palladium diarsenide (100) on top of Si3Ge (210) [diamond structure (310)] by r²SCAN+rVV10 (remark: this method failed a lab check: work of separation) → ideal work of separation 1.69 J/m2
aluminum antimonide (110) on top of lead(II) oxide (100) by r²SCAN+rVV10 → ideal work of separation 0.25 J/m2, shortest film–substrate distance 3.84 Å, dipole potential step across the interface 0.15 eV
HfSiS (001) on top of hexagonal cadmium selenide (10-10) by r²SCAN+rVV10 (remark: this method failed a lab check: work of separation) → ideal work of separation 0.32 J/m2
chromium sulfide bromide (001) on top of MgSe2 (100) by r²SCAN+rVV10 → ideal work of separation 0.22 J/m2, shortest film–substrate distance 3.46 Å, dipole potential step across the interface -0.19 eV